DFT results

The hydrogen–zinc complex (H$_{\mathrm{i}}$–Zn$_{\mathrm{Al}}$) in AlN (aluminum nitride) (net magnetization 1 μB (q = -1), 0 μB (q = -2)) was studied in HISS (remark: one charge is never the lowest (negative U); the pair isn't bound at some charges; such values missed their lab check), where its lattice relaxation energy in charge state -1, starting from the relaxed structure of charge state -2 equals 1.40 eV, its HR factor, q = -1, starting at the q = -2 geometry equals 20, its 1D effective phonon energy ħΩ, charge -1, -1/-2 CCD equals 65 meV, its lattice relaxation energy in charge state -2, starting from the relaxed structure of charge state -1 equals 1.72 eV, its HR factor, q = -2, starting at the q = -1 geometry equals 22 and its 1D effective phonon energy ħΩ, charge -2, -1/-2 CCD equals 75 meV. Hafnium replacing lanthanum (HfLa) in hexagonal lanthanum oxide (#164) (spin magnetic moments of 1 and 0 μB in charge states 0 and -1, respectively, metastable in charge state 0) was studied in HISS (remark: one charge is never the lowest (negative U); such values missed their lab check), where its lattice relaxation energy in charge state 0, starting from the relaxed structure of charge state -1 equals 0.88 eV, its HR factor, q = 0, starting at the q = -1 geometry equals 26, its 1D effective phonon energy ħΩ, charge 0, 0/-1 CCD equals 27 meV, its lattice relaxation energy in charge state -1, starting from the relaxed structure of charge state 0 equals 0.70 eV, its HR factor, q = -1, starting at the q = 0 geometry equals 20 and its 1D effective phonon energy ħΩ, charge -1, 0/-1 CCD equals 25 meV. Within DFT-r2SCAN, the tungsten–silicon complex (WHf–SiHf) in m-hafnium oxide (net magnetization 0 μB (q = +2), 1 μB (q = +1)) (remark: such values missed their lab check) is found to have a lattice relaxation energy in charge state +2, starting from the relaxed structure of charge state +1 of 0.84 eV, a HR factor, q = +2, starting at the q = +1 geometry of 15, a 1D effective phonon energy ħΩ, charge +2, +2/+1 CCD of 46 meV, a lattice relaxation energy in charge state +1, starting from the relaxed structure of charge state +2 of 0.84 eV, a HR factor, q = +1, starting at the q = +2 geometry of 16 and a 1D effective phonon energy ħΩ, charge +1, +2/+1 CCD of 45 meV. Within DFT-r2SCAN, As on Ge's site next to Bi on Ge's site in diamond-cubic Ge (Fd-3m) (net spin 1 μB at charge +1 and 0 μB at charge 0) (remark: one charge is never the lowest (negative U); it has rearranged away from the named sites; from an extrapolated curve; such values missed their lab check) is found to have a lattice relaxation energy in charge state +1, starting from the relaxed structure of charge state 0 of 0.57 eV and a lattice relaxation energy in charge state 0, starting from the relaxed structure of charge state +1 of 0.61 eV. Copper replacing magnesium (CuMg) in MgO (magnesium oxide) (net magnetization 1 μB (q = 0), 0 μB (q = -1)) was studied in DFT-r2SCAN (remark: such values missed their lab check), where its lattice relaxation energy in charge state 0, starting from the relaxed structure of charge state -1 equals 1.28 eV, its HR factor, q = 0, starting at the q = -1 geometry equals 18, its 1D effective phonon energy ħΩ, charge 0, 0/-1 CCD equals 63 meV, its lattice relaxation energy in charge state -1, starting from the relaxed structure of charge state 0 equals 1.31 eV, its HR factor, q = -1, starting at the q = 0 geometry equals 19 and its 1D effective phonon energy ħΩ, charge -1, 0/-1 CCD equals 63 meV. Within DFT-HSE06, lead replacing aluminum (PbAl) in alpha-alumina (#167) (net magnetization 1 μB (q = 0), 0 μB (q = -1)) (remark: such values missed their lab check) is found to have a lattice relaxation energy in charge state 0, starting from the relaxed structure of charge state -1 of 1.26 eV, a HR factor, q = 0, starting at the q = -1 geometry of 27, a 1D effective phonon energy ħΩ, charge 0, 0/-1 CCD of 37 meV, a lattice relaxation energy in charge state -1, starting from the relaxed structure of charge state 0 of 1.35 eV, a HR factor, q = -1, starting at the q = 0 geometry of 30 and a 1D effective phonon energy ħΩ, charge -1, 0/-1 CCD of 37 meV. Within HISS, the tin–aluminum complex (SnSi–AlSi) in α-quartz silica (net magnetization 1 μB (q = 0), 0 μB (q = -1)) (remark: the pair isn't bound at some charges; such values missed their lab check) is found to have a lattice relaxation energy in charge state 0, starting from the relaxed structure of charge state -1 of 1.31 eV, a HR factor, q = 0, starting at the q = -1 geometry of 35, a 1D effective phonon energy ħΩ, charge 0, 0/-1 CCD of 30 meV, a lattice relaxation energy in charge state -1, starting from the relaxed structure of charge state 0 of 1.56 eV, a HR factor, q = -1, starting at the q = 0 geometry of 36 and a 1D effective phonon energy ħΩ, charge -1, 0/-1 CCD of 37 meV. Within DFT-r2SCAN, the vacancy–boron complex (VC–BC) in C (carbon) (#227) (net magnetization 1 μB (q = -2), 0 μB (q = -3)) (remark: the pair isn't bound at some charges; an unsure charge correction; one charge would lose its carrier to a band; such values missed their lab check) is found to have a lattice relaxation energy in charge state -2, starting from the relaxed structure of charge state -3 of 0.18 eV, a HR factor, q = -2, starting at the q = -3 geometry of 2.9, a 1D effective phonon energy ħΩ, charge -2, -2/-3 CCD of 62 meV, a lattice relaxation energy in charge state -3, starting from the relaxed structure of charge state -2 of 0.17 eV, a HR factor, q = -3, starting at the q = -2 geometry of 2.9 and a 1D effective phonon energy ħΩ, charge -3, -2/-3 CCD of 59 meV. Within DFT-r2SCAN, molybdenum replacing gallium (MoGa) in monoclinic gallium oxide (Ga sublattice position coordinated by 6 O atoms, mean separation 2.00 Å, total spin magnetization 0 μB (charge state +3), 1 μB (charge state +2), metastable state of the +3 defect) (remark: such values missed their lab check) is found to have a lattice relaxation energy in charge state +3, starting from the relaxed structure of charge state +2 of 0.91 eV, a HR factor, q = +3, starting at the q = +2 geometry of 22, a 1D effective phonon energy ħΩ, charge +3, +3/+2 CCD of 34 meV, a lattice relaxation energy in charge state +2, starting from the relaxed structure of charge state +3 of 0.98 eV, a HR factor, q = +2, starting at the q = +3 geometry of 23 and a 1D effective phonon energy ħΩ, charge +2, +3/+2 CCD of 36 meV. Nitrogen replacing oxygen (NO) in anatase titanium dioxide (#141) (spin magnetic moments of 1 and 2 μB in charge states +4 and +3, respectively, metastable in charge state +4) was studied in DFT-r2SCAN (remark: it has rearranged away from the named sites; one charge is never the lowest (negative U); from an extrapolated curve; such values missed their lab check), where its lattice relaxation energy in charge state +4, starting from the relaxed structure of charge state +3 equals 1.90 eV and its lattice relaxation energy in charge state +3, starting from the relaxed structure of charge state +4 equals 3.05 eV. Within DD-r²SCAN, the hydrogen–fluorine complex (H$_{\mathrm{i}}$–F$_{\mathrm{O}}$) in ordered Hf$_{0.5}$Zr$_{0.5}$O$_{2}$ (#7) (at an O site coordinated by 1 Hf and 2 Zr (mean distance 2.11 Å), magnetic moment 1 μB in charge state +1 and 0 μB in charge state 0, metastable configuration in charge state 0) (remark: one charge is never the lowest (negative U); such values missed their lab check) is found to have a lattice relaxation energy in charge state +1, starting from the relaxed structure of charge state 0 of 1.34 eV, a HR factor, q = +1, starting at the q = 0 geometry of 50, a 1D effective phonon energy ħΩ, charge +1, +1/0 CCD of 23 meV and a 1D effective phonon energy ħΩ, charge 0, +1/0 CCD of 26 meV. Vanadium replacing zinc in ZnO (zinc oxide) (net magnetization 0 μB (q = +3), 1 μB (q = +2)) was studied in DFT-r2SCAN (remark: from an extrapolated curve; such values missed their lab check), where its lattice relaxation energy in charge state +2, starting from the relaxed structure of charge state +3 equals 0.94 eV and its HR factor, q = +2, starting at the q = +3 geometry equals 22. The magnesium–germanium complex (MgSi–GeSi) in 4H-silicon carbide (Si_h–Si_k site pair, M(q = +1) = 3 μ_B, M(q = 0) = 2 μ_B) was studied in DFT-r2SCAN (remark: the pair isn't bound at some charges; such values missed their lab check), where its lattice relaxation energy in charge state +1, starting from the relaxed structure of charge state 0 equals 0.19 eV, its HR factor, q = +1, starting at the q = 0 geometry equals 2.7, its 1D effective phonon energy ħΩ, charge +1, +1/0 CCD equals 52 meV, its lattice relaxation energy in charge state 0, starting from the relaxed structure of charge state +1 equals 0.18 eV, its HR factor, q = 0, starting at the q = +1 geometry equals 2.5 and its 1D effective phonon energy ħΩ, charge 0, +1/0 CCD equals 53 meV. Within DFT-r2SCAN, vanadium replacing tin in rutile tin dioxide (#136) (net magnetization 1 μB (q = 0), 2 μB (q = -1)) (remark: one charge would lose its carrier to a band; such values missed their lab check) is found to have a lattice relaxation energy in charge state 0, starting from the relaxed structure of charge state -1 of 0.76 eV, a HR factor, q = 0, starting at the q = -1 geometry of 11, a 1D effective phonon energy ħΩ, charge 0, 0/-1 CCD of 66 meV, a 1D effective phonon energy ħΩ, charge -1, 0/-1 CCD of 64 meV and a photoluminescence linewidth at 0 K for recombination of a valence-band hole with the defect in charge state -1 of 0.54 eV. Within HISS, the zinc–aluminum complex (ZnSi–AlSi) in Si (silicon) (net magnetization 1 μB (q = 0), 0 μB (q = -1)) (remark: from an extrapolated curve; such values missed their lab check) is found to have a lattice relaxation energy in charge state 0, starting from the relaxed structure of charge state -1 of 0.12 eV and a HR factor, q = 0, starting at the q = -1 geometry of 5.0. Within r²SCAN with HSE06 band edges, iodine replacing arsenic (IAs) in cubic boron arsenide (#216) (remark: unreliable, as a larger cell changes the relaxation energy greatly) is found to have a Franck–Condon shift for electron capture at charge +2 of 0.26 eV and a mean energy of the phonons coupled to electron capture by a center of charge +2 of 59 meV. The calcium–beryllium complex (CaGa–BeGa) in GaN (gallium nitride) (net magnetization 0 μB (q = 0), 1 μB (q = -1)) was studied in HISS (remark: from an extrapolated curve; such values missed their lab check), where its lattice relaxation energy in charge state 0, starting from the relaxed structure of charge state -1 equals 2.19 eV and its lattice relaxation energy in charge state -1, starting from the relaxed structure of charge state 0 equals 4.05 eV. Within DD-r²SCAN, O on N's site in h-BN (P63/mmc) (net spin 0 μB at charge +1 and 1 μB at charge 0) (remark: such values missed their lab check) is found to have a lattice relaxation energy in charge state +1, starting from the relaxed structure of charge state 0 of 1.70 eV, a HR factor, q = +1, starting at the q = 0 geometry of 29, a 1D effective phonon energy ħΩ, charge +1, +1/0 CCD of 56 meV, a lattice relaxation energy in charge state 0, starting from the relaxed structure of charge state +1 of 0.79 eV, a HR factor, q = 0, starting at the q = +1 geometry of 13 and a 1D effective phonon energy ħΩ, charge 0, +1/0 CCD of 54 meV. The vacancy–aluminum complex (VIn–AlZn) in InGaZnO$_{4}$ (IGZO) (#10) (cations ordered, In site, first shell of 6 O with mean distance 2.19 Å, m$_{tot}$ = 2 μB at q = 0 and 1 μB at q = -1) was studied in HISS (remark: one charge is never the lowest (negative U); the same atoms are lower as another defect; the spin is unsure; such values missed their lab check), where its lattice relaxation energy in charge state 0, starting from the relaxed structure of charge state -1 equals 1.45 eV, its HR factor, q = 0, starting at the q = -1 geometry equals 49, its 1D effective phonon energy ħΩ, charge 0, 0/-1 CCD equals 27 meV, its lattice relaxation energy in charge state -1, starting from the relaxed structure of charge state 0 equals 1.55 eV, its HR factor, q = -1, starting at the q = 0 geometry equals 45 and its 1D effective phonon energy ħΩ, charge -1, 0/-1 CCD equals 31 meV. Within DD-r²SCAN, Cd on Ge's site in rutile GeO2 (P42/mnm) (net spin 1 μB at charge -1 and 0 μB at charge -2) (remark: such values missed their lab check) is found to have a lattice relaxation energy in charge state -1, starting from the relaxed structure of charge state -2 of 0.76 eV, a HR factor, q = -1, starting at the q = -2 geometry of 11, a 1D effective phonon energy ħΩ, charge -1, -1/-2 CCD of 62 meV, a lattice relaxation energy in charge state -2, starting from the relaxed structure of charge state -1 of 0.82 eV, a HR factor, q = -2, starting at the q = -1 geometry of 11 and a 1D effective phonon energy ħΩ, charge -2, -1/-2 CCD of 65 meV. Within DFT-r2SCAN, C on N's site next to a vacancy of N in beta-Si3N4 (P63/m) (on the N site with 3 Si neighbours at a mean 1.73 Å and the N site with 3 Si neighbours at a mean 1.74 Å, net spin 0 μB at charge +2 and 1 μB at charge +1, in a metastable form at charge +1) (remark: one charge is never the lowest (negative U); such values missed their lab check) is found to have a lattice relaxation energy in charge state +2, starting from the relaxed structure of charge state +1 of 1.42 eV, a HR factor, q = +2, starting at the q = +1 geometry of 46, a 1D effective phonon energy ħΩ, charge +2, +2/+1 CCD of 27 meV, a lattice relaxation energy in charge state +1, starting from the relaxed structure of charge state +2 of 2.05 eV, a HR factor, q = +1, starting at the q = +2 geometry of 61 and a 1D effective phonon energy ħΩ, charge +1, +2/+1 CCD of 31 meV. Within DFT-r2SCAN, tin replacing yttrium (SnY) in cubic yttrium oxide (yttrium site having 6 oxygen neighbours, mean distance 2.28 Å, excess of spin-up over spin-down worth 0 μB at charge -1 and 1 μB at charge -2) (remark: one charge is never the lowest (negative U); from an extrapolated curve; such values missed their lab check) is found to have a lattice relaxation energy in charge state -2, starting from the relaxed structure of charge state -1 of 1.10 eV and a HR factor, q = -2, starting at the q = -1 geometry of 50. Bi on Al's site in rhombohedral LaAlO3 (R-3c) (net spin 0 μB at charge +2 and 1 μB at charge +1) was studied in DD-r²SCAN (remark: one charge is never the lowest (negative U); such values missed their lab check), where its lattice relaxation energy in charge state +2, starting from the relaxed structure of charge state +1 equals 1.36 eV, its HR factor, q = +2, starting at the q = +1 geometry equals 20, its 1D effective phonon energy ħΩ, charge +2, +2/+1 CCD equals 64 meV, its lattice relaxation energy in charge state +1, starting from the relaxed structure of charge state +2 equals 1.50 eV, its HR factor, q = +1, starting at the q = +2 geometry equals 23 and its 1D effective phonon energy ħΩ, charge +1, +2/+1 CCD equals 63 meV. Within DFT-r2SCAN, zinc replacing indium (ZnIn) in cubic indium oxide (In sublattice position coordinated by 6 O atoms, mean separation 2.19 Å, total spin magnetization 1 μB (charge state 0), 0 μB (charge state -1), metastable state of the 0 defect) (remark: the same atoms are lower as another defect; from an extrapolated curve; such values missed their lab check) is found to have a lattice relaxation energy in charge state 0, starting from the relaxed structure of charge state -1 of 0.42 eV and a HR factor, q = 0, starting at the q = -1 geometry of 9.3. Within DFT-r2SCAN, chlorine replacing oxygen (ClO) in monoclinic zirconia (oxygen site having 3 zirconium neighbours, mean distance 2.09 Å, excess of spin-up over spin-down worth 0 μB at charge +1 and 1 μB at charge 0) (remark: from an extrapolated curve; such values missed their lab check) is found to have a lattice relaxation energy in charge state 0, starting from the relaxed structure of charge state +1 of 0.52 eV and a HR factor, q = 0, starting at the q = +1 geometry of 12. Gold replacing titanium (AuTi) in tetragonal strontium titanate (net magnetization 1 μB (q = -2), 0 μB (q = -3)) was studied in HISS (remark: one charge is never the lowest (negative U); depends on the cell's size; may include a distortion of the host itself; such values missed their lab check), where its lattice relaxation energy in charge state -2, starting from the relaxed structure of charge state -3 equals 1.77 eV and its lattice relaxation energy in charge state -3, starting from the relaxed structure of charge state -2 equals 1.96 eV. B on Be's site in wurtzite BeO (P63mc) (net spin 0 μB at charge -3 and 1 μB at charge -4, in a metastable form at charge -4) was studied in DFT-r2SCAN (remark: the same atoms are lower as another defect; an unsure charge correction; such values missed their lab check), where its lattice relaxation energy in charge state -3, starting from the relaxed structure of charge state -4 equals 2.19 eV and its lattice relaxation energy in charge state -4, starting from the relaxed structure of charge state -3 equals 1.80 eV. Within HISS, Tc on Cd's site in zinc-blende CdTe (F-43m) (net spin 4 μB at charge +1 and 5 μB at charge 0) (remark: the spin is unsure; from an extrapolated curve; such values missed their lab check) is found to have a lattice relaxation energy in charge state +1, starting from the relaxed structure of charge state 0 of 0.20 eV and a HR factor, q = +1, starting at the q = 0 geometry of 26. Within DFT-r2SCAN, manganese replacing indium (MnIn) in InP (indium phosphide) (net magnetization 4 μB (q = 0), 5 μB (q = -1)) (remark: depends on the cell's size; such values missed their lab check) is found to have a lattice relaxation energy in charge state 0, starting from the relaxed structure of charge state -1 of 0.06 eV, a HR factor, q = 0, starting at the q = -1 geometry of 3.5, a 1D effective phonon energy ħΩ, charge 0, 0/-1 CCD of 13 meV, a lattice relaxation energy in charge state -1, starting from the relaxed structure of charge state 0 of 0.08 eV, a HR factor, q = -1, starting at the q = 0 geometry of 4.0 and a 1D effective phonon energy ħΩ, charge -1, 0/-1 CCD of 15 meV. Sr on Al's site in Al2SbAs (P-4m2) (an ordered alloy) was studied in r²SCAN+rVV10 with HSE06 band edges (remark: unreliable, as a larger cell changes the relaxation energy greatly; this method missed its lab check on levels), where its Franck–Condon shift for electron capture at charge 0 equals 0.30 eV and its mean energy of the phonons coupled to electron capture by a center of charge 0 equals 26 meV. Within DD-RSH-CAM, Rh on Al's site in In3AlAs4 (P-43m) (an ordered alloy) (remark: a charge may not be stable; unreliable, as a larger cell changes the relaxation energy greatly) is found to have a lattice reorganization energy λ (h⁺ capture, initial q = -1) of 0.18 eV and an average vibrational quantum for hole capture by a center of charge -1 of 18 meV. Within DFT-r2SCAN, the oxygen vacancy (VO) in fluorite ceria (net magnetization 0 μB (q = +2), 1 μB (q = +1)) (remark: depends on the cell's size; such values missed their lab check) is found to have a lattice relaxation energy in charge state +2, starting from the relaxed structure of charge state +1 of 0.20 eV, a HR factor, q = +2, starting at the q = +1 geometry of 3.0, a 1D effective phonon energy ħΩ, charge +2, +2/+1 CCD of 54 meV, a lattice relaxation energy in charge state +1, starting from the relaxed structure of charge state +2 of 0.20 eV, a HR factor, q = +1, starting at the q = +2 geometry of 2.9 and a 1D effective phonon energy ħΩ, charge +1, +2/+1 CCD of 47 meV.